DFT results

Within r2SCAN+rVV10, the ligand transfer F* + BCl3 → Cl* + BFCl2, which hands Cl to a top Zr atom (originally bonded to 6 F) on β-phase ZrF4(-111) (simulation cell with a 1.80 nm² cross-section parallel to the surface) (remark: not checked against measurements) is found to have an E_ads before reaction (negative = bound) of -0.53 eV, a reaction energy from the separated reactants to the separated products of -0.33 eV, a reaction energy to the adsorbed products, referenced to the separated reactants, excluding desorption of -0.77 eV and an energy to desorb the gaseous product of 0.44 eV. Ca and Ge co-doped wurtzite GaN (16.7% and 16.7% of cation sites, respectively) (σ = 0, Ga32Ca8Ge8N48 SQS (one configuration), homogeneous P reversal, wurtzite → h-BN-like → inverted wurtzite) was studied in r2SCAN+rVV10, where its mean anion travel with respect to the cation sublattice equals 1.269 angstrom and its effective charge of an anion over its travel equals -3.00 e. Ce on Si's site in beta-Si3N4 [P63/m] was studied in DD-RSH-CAM (remark: not checked against measurements), where its zero-phonon line (ZPL) for hole capture at q = -1 equals 3.78 eV, its lattice relaxation energy for hole capture by the -1 charge state equals 0.85 eV, its average phonon energy ⟨ħω⟩ for hole trapping at a defect of charge -1 equals 104 meV, its lower bound on the HR factor for hole capture at charge -1 equals 8.2, its classical barrier for nonradiative hole capture in charge state -1 equals 2.53 eV and its vertical emission energy for radiative hole capture by the -1 state equals 2.93 eV. the decomposition of Al(CH3)3* to Al(CH3)2* + CH3* on the (110) face of CoAl terminated by both aluminum and cobalt and carrying 14.3 Al adatoms per square nanometer (0.91 nm² of surface per periodic cell) was studied in optB88-vdW//rev-vdW-DF2 (remark: the same calculation in rev-vdW-DF2 missed its lab check on clean surfaces' barriers; an adsorbed state may be short-lived; it may split as it lands; no saddle, as the path falls straight to the products; DFT didn't follow the whole path; the top lies below the separated reactants or products), where its activation energy along the proposed path, from the adsorbed reactant equals -0.07 eV. N-doped monoclinic HfO2 (P21/c) with N on 9.38% of anion sites and charge-compensating vacancies on 4.69% of O sites (Hf32O55N6 cell at its equilibrium lattice parameters) was studied in PBEsol (remark: not checked against measurements), where its average ion-clamped dielectric constant ε∞ equals 5.22. Within binary-encounter-Bethe (BEB) theory on Hartree-Fock orbitals with an ωB97M-V threshold, gaseous GaH(NH2)2 (name: diamidohydridogallium) (remark: not checked against measurements) is found to have a total EI cross section (70 eV) of 8.38 Å², a total EI cross section (100 eV) of 8.28 Å², a total EI cross section (200 eV) of 6.84 Å², a total EI cross section (500 eV) of 4.26 Å² and a total EI cross section (1000 eV) of 2.69 Å². Within a collision-limit estimate on ωB97M(2)//PBE0-D3(BJ) with Lindemann falloff, the gas-phase reaction ZrCl3 → ZrCl2 + Cl (remark: not checked against measurements; a ground state's spin is unsure) is found to have a decadic logarithm of the maximum rate coefficient in s⁻¹ at 300 °C in 100 Pa of N2 of -32.2. Within r2SCAN, interstitial H in amorphous Ga-Zn oxide (Ga:Zn = 1:1) (charge +1, as a hydroxyl whose O is bonded to Ga at 1.85 Å, Zn at 1.97 Å, with the next O 1.83 Å from H) (remark: a learned potential made the glass; this method's wavenumbers just missed their lab check) is found to have a harmonic O–H bond-stretching wavenumber of 3331 cm-1, an O–H distance of 0.984 angstrom and a QB(H) of 0.63 e.